Calculated properties

## Ruddlesden-Popper Ni2K3F7
r2SCAN+U results
net spin moment: 0.00 μB per atom